Ta3NbC2N2 [P-6m2], (11-20) surface, 7.4 Å film; N12; workfunction: 3.9 eV
Ba2Mg6Sn3 [P-62m], (10-10) surface, 15.1 Å film; SevenNet-l3i5 (machine-learned potential); γ_surf: 0.4 J/m²
delafossite AgInO2 [R-3m], Sc substituting for Ag, 1 in 7; WC (remark: doubtful: it includes the strain energy of another functional's geometry); substitution energy E_sub: -2.9 eV
Cd2SnSiP4 [I-4]; r2SCAN+SOC; calculated band-gap energy: 1.6 eV
Cd3Ga2GeO8 [Cm], neutral Cd vacancy (site 3 of 3), 28-atom cell, from the pure elements; SevenNet-0 (machine-learned potential); formation energy E_f: 4.4 eV
VP4 (vanadium tetraphosphide) [C2/c, No. 15]; r2SCAN; D(E) averaged from about 0.4 eV below to about 0.4 eV above EF: 0.441 states/eV per atom
ZrInSeS [R3m, No. 160]; PBEsol; θD from elastic constants: 236.2 K
MgLa2Co2 [P4/mbm, No. 127], (101) face, film thickness 8.7 Å; PET-OMat-S (machine-learned potential); γ_surf: 0.6 J/m²
HfCrP [P-62m], (10-10) surface, 17.0 Å film; PBEsol; γ_surf: 2.6 J/m²
NbRh3 [Pm-3m], Sb substituting for Nb, 11.1% Sb; HSE06; D(E) averaged from about 0.4 eV below to about 0.4 eV above EF: 0.398 states/eV per atom
La2Fe3 [P-3m1, No. 164], (10-10) face, film thickness 7.0 Å; HISS (remark: doubtful); workfunction: 3.1 eV
FeCo2Pt [P4mm, No. 99], neutral V_Co defect (next to 8 Co and 4 Fe), 32-site supercell; optPBE-vdW; D(E) averaged from about 0.4 eV below to about 0.4 eV above EF: 1.056 states/eV per atom; spin polarisation in the vicinity of the Fermi level: -48.77 %; total magnetization of the cell: 48.72 μB; maximum local spin moment: 2.732 μB
In2MnTeO8 [Cmmm, No. 65]; r2SCAN; maximum local spin moment: 2.640 μB
WCoGe [P-62m], (10-10) surface, 20.7 Å film; HSE12s (remark: doubtful: the cells may be in different spin or electronic states, so their differences needn't come from the stated change); D(E) averaged from about 0.2 eV below to about 0.2 eV above EF: 0.362 states/eV per atom; spin polarisation in the vicinity of the Fermi level: 8.49 %; maximum local spin moment: 1.998 μB
H2MnOCl2 [Pnma, No. 62]; PBEsol+U; maximum local spin moment: 4.675 μB
Ru2Co2CuAl5 [P4/mmm, No. 123], neutral Ru_Al defect (next to 6 Al, 4 Cu and 4 Ru), 40-site supercell; PBEsol; D(E) averaged from about 0.4 eV below to about 0.4 eV above EF: 0.542 states/eV per atom
SnSe2, Cl substituting for Se in a sheet, 1 in 24; HSE06; calculated widest gap in the density of states around EF: 1.394 eV; calculated HOMO-LUMO gap: 0.000 eV
Cd4HgTe5 [Cm, No. 8]; HSE06; minimum interatomic distance: 2.840 Å
ZrIrP [Pnma, No. 62], Te_P defect, 1 in every 8 substituted; HSE06; substitution energy E_sub: 2.9 eV
AgCuZnGeTe4 [I-4, No. 82], Ga_Zn defect, 1 in every 5 substituted; vdW-DF2; D(E) averaged from about 0.4 eV below to about 0.4 eV above EF: 0.228 states/eV per atom
CoNi4Al5 [C2/m], (110) surface, 7.6 Å film; PBEsol; D(E) averaged from about 0.2 eV below to about 0.2 eV above EF: 0.507 states/eV per atom
LaTaSi3, (11-20) slab, ca. 9 Å thick, in the ordered crystal's own setting, outermost Si sites occupied by Ga; rev-vdW-DF2; D(E) averaged from about 0.2 eV below to about 0.2 eV above EF: 0.587 states/eV per atom
LaTaO4 (lanthanum tantalate) [Cmc21, No. 36], Te_Ta defect, 1 in every 4 substituted; r2SCAN+D3(BJ); total magnetization of the cell: 1 μB; maximum local spin moment: 0.182 μB
ScAuAg [P4/nmm, No. 129]; r2SCAN+SOC; calculated band-gap energy: 0.0 eV
SrScCuSSe2 [Cmcm, No. 63], (110) face, film thickness 3.7 Å; r2SCAN; calculated band-gap energy: 1.2 eV
La4Bi2AsN2 [C2/m], Sb substituting for Bi, 1 in 6; r2SCAN; D(E) averaged from about 0.4 eV below to about 0.4 eV above EF: 0.318 states/eV per atom
HfCoNiSi3 [R3m], Al substituting for Ni, 1 in 4; r2SCAN; D(E) averaged from about 0.4 eV below to about 0.4 eV above EF: 0.383 states/eV per atom
gamma-nickel, As_Ni defect, 1 in every 27 substituted; HSE06 (remark: doubtful: it includes the strain energy of another functional's geometry); substitution energy E_sub: -1.8 eV
YHOSe [P21/m, No. 11], (010) face, film thickness 11.8 Å; r2SCAN+D3(BJ); γ_surf: 0.9 J/m²
UWB4 [Cmmm, No. 65], neutral V_W defect, 24 atoms per supercell, pure elements as reference; HSE06 (remark: doubtful: it includes the strain energy of another functional's geometry); formation energy E_f: 2.4 eV
CaZrIr2 [P4/mmm, No. 123]; PET-OMAD-S (machine-learned potential) (remark: without LO-TO splitting); highest phonon wavenumber at q = 0 (without LO–TO splitting): 260 1/cm
Ti4P5 [I4/m, No. 87]; MS-B86bl; calculated band-gap energy: 0.0 eV